Computed values

AlGa₂YN₄ in Pmm2, neutral V_Ga, 32-atom supercell, elemental reference states | r2SCAN meta-GGA | formation enthalpy 6.48 eV
Rh₄MgSe₈ in F4̄3m | r2SCAN meta-GGA | volume per atom 22.2 Å³ per atom
Al₂CuAu₄Mg in R3̄m, (101̄0) facet, d_slab = 6.4 Å | HSE06 hybrid DFT (remark: doubtful: it includes the strain energy of another functional's geometry) | surface energy per unit area 1.01 J/m^2
wurtz-stannite CdAg₂SiS₄, Tl_Cd, 1 in every 4 substituted | DFT-LDA (remark: doubtful: the moment doesn't fit the electron count, so bands are partly filled on this k-mesh) | total magnetic moment per cell 0.812 Bohr magnetons | maximum spin magnetic moment on a single atom 0.104 Bohr magnetons
K2NaGaAs2, (010) film, about 7 Å thick | r2SCAN meta-GGA | electron affinity 1.09 eV
HgCd₅S₂Te₄ in P3m1, As_Te (site 4 of 4), 1 in every 12 substituted | DFT (PBEsol) | substitution energy 1.01 eV
Sr₈Sb₅S in I4̄ | r2SCAN meta-GGA | average DOS within approximately ±0.4 eV of the Fermi level 0.529 states/eV per atom
CoCu5Pd3 in Imm2 | MACE-MPA-0 (machine-learned potential) | B0 143 GPa
SnGaY₂Ge in P2₁/m, Cd_Ga, 1 in every 6 substituted | r2SCAN+SOC | average DOS within approximately ±0.4 eV of the Fermi level 0.510 states/eV per atom
Ga₂In₅CdAs₆Sb₂ in Cm, mid pair | r2SCAN meta-GGA (remark: doubtful) | pair association energy (negative favors association) -0.021 eV
AlZnPdBa in R3m, (112̄0) facet, d_slab = 8.7 Å | TASK (remark: doubtful) | average DOS within approximately ±0.2 eV of the Fermi level 0.616 states/eV per atom
Al₅Ir₄Ta in P4/mmm, (101) facet, d_slab = 8.7 Å | HSE06 hybrid DFT | workfunction 4.05 eV
Al₅CuTi in R3m | vdW-DF3-opt2 | average DOS within approximately ±0.4 eV of the Fermi level 0.582 states/eV per atom
Pb₃SSe₂ in C2/c, Cl_S, 1 in every 6 substituted | r2SCAN meta-GGA | a 7.472 Å | b 12.99 Å | lattice constant c 7.558 Å | average distance from the dopant site to its 6 nearest neighbors 3.182 Å | change in average atomic volume 0.852 %
ordered In₀.₈₇₅Ga₀.₁₂₅As in P2, Sn_As (site 4 of 4), 1 in every 16 substituted | MS0 (remark: doubtful: it includes the strain energy of another functional's geometry) | substitution energy 1.33 eV
CaSiN2 in I-42d, (110) surface, 5.5 Å film | r2SCAN+D3(BJ)-ATM | electron affinity 1.60 eV
Ti6RuAlC4 in P-6m2, neutral Ru-on-Ti antisite (site 1 of 3), 48-atom cell | r2SCAN meta-GGA | average DOS within approximately ±0.4 eV of the Fermi level 0.388 states/eV per atom
SnGaBa₂As in P2₁/m, (010) facet, d_slab = 9.2 Å | HSE06 hybrid DFT | VBM depth below vacuum 3.32 eV
Au₂Ni, film, in (001) orientation,, ~13 Å thick | DFT (PBEsol) | average DOS within approximately ±0.2 eV of the Fermi level 0.898 states/eV per atom | DOS spin polarization near EF -40.90 % | maximum spin magnetic moment on a single atom 0.324 Bohr magnetons
CoRuSc₂ in Fm3̄m, (110) facet, d_slab = 11.0 Å | HSE06 hybrid DFT | theoretical VBM–CBM gap 0.00 eV
Pt₄RhV₅ in P4/mmm | r2SCAN meta-GGA | theoretical VBM–CBM gap 0.00 eV
Ga₄NiCoBa₂ in P1̄ | PET-OMat-S (machine-learned potential) | volume per atom 22.5 Å³ per atom
SnGe4Si7 in P3m1, neutral Sn interstitial, 36-atom cell | r2SCAN meta-GGA | greatest distance moved by any host atom 1.379 Å
ScGeNbO₆ in P4₂nm, neutral V_O (site 3 of 3), calculated in a cell of 36 atoms | r2SCAN+D3(BJ)-ATM | theoretical widest DOS gap near the Fermi level EF 2.058 eV | theoretical HOMO-LUMO gap 2.058 eV